First-principles data

formula, symmetry, theory, remark, In5SnSb3Te–In5SnBi3Te mixing energy (P1 endmembers as reference) [meV/atom]
In5SnBi2SbTe, P1, HSE06 hybrid DFT, "doubtful: the k-mesh, or the interpolation on it, may be too coarse", 1.818